Calculated properties

| Compound | Functional | Remark | Barrier height from the adsorbed reactant to the transition state [eV] |
|---|---|---|---|
| the reaction CH3CH2C* → CH3CHC* + H* on Mo/N-terminated β-Mo2N(001) | rev-vdW-DF2 | this method missed its lab check | 0.34 |